Computed values

We ran HSE06 on a neutral O vacancy (site 1 of 4) in MnVP2O8F2 [No. 2] (simulation box of 28 atoms) and found that its theoretical widest gap near the Fermi level is 3.034 eV, its theoretical gap between filled and empty levels is 3.034 eV, its net spin moment of the cell is 10 μB and its largest spin moment on one atom is 3.451 μB.
When a Co-for-Sn substitution in 2H-stannic sulfide (1 in every 9 substituted) is calculated with PET-OMat-S (machine-learned potential) (remark: doubtful: it includes the strain energy of another functional's geometry), the substitution energy is 0.76 eV.
We ran LDA on RbTlIn2I4 [P2/m] (remark: doubtful: it includes the strain energy of another functional's geometry) and found that its formation energy is -0.94 eV per atom.
We ran HSE06 on the (110) surface plane of MnPd2In intermetallic [No. 225] (8.9 Å thick layer) and found that its net magnetic moment is 1.19 μB per atom.
When a neutral Si self-interstitial in Ge10SiC [No. 8] (36-atom cell, chemical potentials of the pure elements) is calculated with r²SCAN+rVV10 (remark: doubtful: it includes the strain energy of another functional's geometry), the formation energy is 0.86 eV.
When the (101) surface plane of niobium tungsten silicide (Nb2WSi2) [No. 127] (9.3 Å thick layer) is calculated with PET-OMat-S (machine-learned potential), the surface energy is 2.21 J/m².
When ordered Sr0.5Ca0.5AuSn [No. 164] is calculated with HSE06 (remark: doubtful: it includes the strain energy of another functional's geometry), the formation energy is -0.71 eV per atom.
We ran rev-vdW-DF2 on La3CSb (10-10) [No. 194] (18.1 Å thick layer) and found that its density of states within about 0.2 eV of the Fermi level is 1.101 states/eV per atom.
We ran PBEsol on a neutral Nb-on-As antisite in Nb5SiAs2 [C2/c] (32-atom cell, from the pure elements) (remark: doubtful: it relaxed to a cell whose proportions differ from the given one's by over 8%) and found that its formation energy is 2.67 eV.
When ordered Cu2ZnGeS2Te0.5Se1.5 [No. 1] is calculated with HISS+SOC, the theoretical band gap is 1.38 eV.
When the (010) surface plane of barium silver vanadium sulfide (BaAg2VS4) [No. 23] (3.5 Å thick layer) is calculated with PET-OMat-S (machine-learned potential), the surface energy is 0.22 J/m².
We ran HSE06 on Ca4Ag2AuBi intermetallic [No. 166] and found that its density of states within about 0.4 eV of the Fermi level is 0.414 states/eV per atom, its shear modulus (Hill average) is 18.09 GPa, its Young's modulus (Hill average) is 46.75 GPa, its elastic constant C11 is 69.84 GPa, its elastic constant C12 is 28.80 GPa and its elastic constant C13 is 24.70 GPa.
We ran r²SCAN on MgCdCu3Ga intermetallic [No. 186] and found that its theoretical band gap is 0.00 eV.
When the (001) surface of Zr2RhNi6 [C2/m] (18.0 Å film) is calculated with r²SCAN, the theoretical band gap is 0.00 eV.
We ran PBEsol on a neutral Mo vacancy in HfZrMoZn intermetallic [No. 216] (32-atom cell, chemical potentials of the pure elements) and found that its formation energy is 0.72 eV.
When the (010) surface plane of titanium mercury bromide (Ti2HgBr4) [No. 12] (3.4 Å thick layer) is calculated with MS0, the electron affinity is 2.96 eV.